formula & symmetry & system & functional & computed band gap [eV] \\
\hline
orthorhombic Si₂CN₄ & #41 & +2.4% strain along [100], no Poisson relaxation & DFT-r2SCAN & 4.90 \\